Crystal	Symmetry	System	Functional	Remark	Result
Zr5In	#189	-	PET-OMat-S (machine-learned potential)	without LO-TO splitting	highest Γ-point phonon frequency 184 cm^-1
Ba2ZnO2ClBr	#107	-	HSE06+BSE	-	binding energy of the lowest zero-momentum exciton 0.613 eV; E_opt (first bright exciton) 3.610 eV; n at 589 nm including e–h interaction 2.044
In5GaAs2Sb4	#5	biaxial ε∥ = +3%, (001) plane	HISS	-	energy difference ΔE with respect to the unstrained lattice 18.72 meV atom⁻¹; direction-averaged in-plane stress σip (positive for tension) 2.969 GPa
ordered Cs0.5Rb0.5CdP	#99	-	HSE06	-	computed minimum direct band gap 1.326 eV
Ag2SnSeTe2	#36	-	HISS	-	volume 31.5 Å³ per atom
TiBr2	#160	-	rVV10	-	volume 23.3 Å³ per atom
Mn2FeNi9	#164	-	PBEsol	-	magnetic moment per atom 1.20 Bohr magnetons per atom
ZrTiPd	P4/mmm	-	optB86b-vdW	-	formation enthalpy -0.46 eV/atom
ordered Mg0.8Zn0.2S0.2Se0.8	#160	-	MACE-MPA-0 (machine-learned potential)	-	volume 25.7 Å³ per atom
NbGe2	I4/mmm	-	BEEF-vdW	-	wavenumber of the lowest-lying optical phonon at the Brillouin zone centre (negative if imaginary) 155.2 cm^-1
HfCuSn	#187	-	r2SCAN	-	a-axis lattice constant 4.409 Å; unit-cell edge length c 6.547 Å; theoretical density 10.87 g/cc; average nearest-neighbor distance 2.693 Å
La2Cu2Sn	#65	-	LDA	-	formation enthalpy -0.42 eV/atom